First-principles data

## amorphous InGaZnO4 (cooled at 3 K/ps), Ga atom (bonded to 4 O; 2.60 Å from the defect) at an O vacancy (charge +2; the missing O was bonded to 2 In and 1 Ga; nearest metals In at 2.5 Å, In at 2.6 Å, Ga at 2.6 Å, Ga at 3.2 Å and Zn at 3.2 Å)
r²SCAN results
remark: such values missed their lab check; a learned potential made the glass
quadrupole coupling C_Q of ⁷¹Ga: -28.8 MHz
field-gradient asymmetry η: 0.33